Simulation summary

compound  system  functional  absorption energy (H taken from gaseous ½ H2, negative if exothermic) [eV]
interstitial hydrogen just below the ruthenium (0001) surface  1.7 H/nm², most stable site at a depth of 2.15–4.3 Å  RPBE on rescaled rev-vdW-DF2 geometries  0.49